PBE0-D3(BJ)//ωB97X-D3(BJ) gives gaseous BeF (name: beryllium monofluoride) (remark: not checked against measurements) a vertical ionization energy of 9.26 eV, an adiabatic ionization energy of 9.20 eV, a vertical electron affinity of 0.94 eV, an adiabatic electron affinity of 0.97 eV and an anion vertical detachment energy of 1.00 eV.
HSE06-D3(BJ)//r2SCAN+rVV10 with a CCSD(T) cluster correction gives the etch step (*Si)(*SiH)2SiH + CF3(g) → (*Si)(*SiH)2Si• + CHF3(g) (CF3• taking H) on Si(110) with a monolayer of H (one on each outermost Si atom) (in-plane cell area of 1.25 nm²) (remark: this method missed its lab check on barriers; semilocal DFT tends to lower or remove radicals' barriers) an activation barrier (from the adsorbed state) of 0.16 eV, a transition-state energy (relative to the separated reactants) of 0.03 eV, a reverse barrier (from the adsorbed products) of 1.46 eV and an overall barrier (largest rise from any state to a later one, desorption included) of 0.16 eV.
HISS predicts that hydrogen interstitial near the heterointerface of an amorphous HfO2 film on amorphous Al2O3 (distance to interface 2 = 0.3 Å, in a-Al2O3, CN(O) = 1 at q = +1, CN(Hf) = 2 at q = -1) (remark: one site in one model; a metastable level in HSE06; not converged with the cell's size; the same calculation in HSE06 missed its lab check) has a transition level above valence band of amorphous HfO2 (0/-1) of 1.74 eV.
PBE0-D3(BJ) gives the gas-phase reaction GeMe2F2 → GeMeF2 + Me a Ge-C distance to the leaving ligand in the reactant of 1.919 Å, a total Wiberg-Mayer bond order to the leaving ligand of 0.90, a relaxed force constant of the bond that breaks of 283 N/m, a Bader charge on the leaving ligand in the reactant of -0.32 e and an electronic dissociation energy to unrelaxed fragments of 382 kJ/mol.
DFT (r2SCAN) predicts that an O atom (bonded to 1 In and 2 Zn; 2.94 Å from the defect) at interstitial H (charge -1; as H on metal; nearest metals Ga at 1.7 Å, Zn at 2.0 Å, Zn at 2.4 Å, Zn at 2.8 Å and Zn at 3.2 Å) in amorphous multicomponent oxide with In, Ga and Zn cations in a mole ratio of 2:1:3 (remark: such values missed their lab check; a learned potential made the glass; usually not the lowest form at this charge) has a quadrupole coupling C_Q of ¹⁷O of 4.49 MHz and a field-gradient asymmetry η of 0.25.
DLPNO-CCSD(T)/CBS//B3LYP-D4 plus ωB97M-V/SMD solvation with no outer waters gives the aqueous equilibrium [Cu(H2O)4]⁺ + Br⁻ ⇌ [CuBr(H2O)3] + H2O (remark: the same calculation in ωB97M-V/SMD missed its lab check; the method's mean absolute error on like measurements is 9.5 log units) a log10 of the binding constant at 25 °C of 11.0.
ωB97M-V//r2SCAN+rVV10 predicts that ZrCl4 adsorbed on a full inhibitor layer of (dimethylamino)trimethylsilane (bound by SiMe3(NMe2) + H* → SiC3H9* + C2H7N; 2.8 per nm²), less one molecule per cell, on amorphous SiO2 with 4.1 OH per nm² (1.45 nm² cell) (remark: not checked against measurements; one patch of a glass that a learned potential made; the slab has a lower form) has a molecular adsorption energy (negative if bound) of -1.06 eV.
hybrid DFT (HSE06) gives palladium on the tungsten site (Pd_W) in tungstenite (WS2) (P63/mmc) (remark: unreliable, as a larger cell changes the relaxation energy greatly) a mean phonon energy (electron capture at charge 0) of 23 meV.
HSE06 on r2SCAN geometries predicts that substitutional S on the C site at the Si core of the basal 30° Shockley partial dislocation in SiC (P63mc) (4H polytype, Burgers vector 1/3⟨1-100⟩, line along ⟨11-20⟩, glide plane (0001), core structure: glide set, with its core atoms paired along the line, one defect per 12.3 Å of line) (remark: the same calculation in r2SCAN missed its lab check in Si) has a binding energy to the dislocation (positive if they attract, charge +2) of 0.81 eV, a binding energy to the dislocation (positive if they attract, charge +1) of 1.00 eV and a binding energy to the dislocation (positive if they attract, charge 0) of 1.01 eV.
RPBE//rev-vdW-DF2 predicts that the surface reaction RuO(C2H4)F3_ads → RuOF3_ads + C2H4_ads over Ru(0001) (remark: only an estimate, as no saddle converged; further bonds break past the saddle) has an activation barrier from the adsorbed reactant of 0.42 eV.
LC-ωPBE-D3(BJ)/SMD//B3LYP-D4 gives the aqueous-phase reaction between H2O and SiH2(OH)(SiH2SiH3) forming SiH2(OH)2 and Si2H6 (1 M undissociated species in pure water, implicit solvent only) (remark: checked against only a few measurements) a Gibbs energy of reaction at 25 °C of -100.3 kJ/mol.
ωB97M-V//ωB97X-D3(BJ) predicts that the gas-phase dissociation MoO2(OiPr)⁻ → MoO2 + OiPr⁻ (remark: not checked against measurements) has a dissociation energy at 0 K of 4.68 eV.